DFT results

DFT (r2SCAN) predicts that Zr-site Y (Y_Zr) in m-zirconium(IV) oxide (charge -1, atom: Zr with 7 O at 2.00 to 2.28 Å, 4.0 Å from the defect) has a ground-state q_Bader(Zr) of 2.65 e and a defect-induced change in the Bader charge on zirconium of -0.01 e.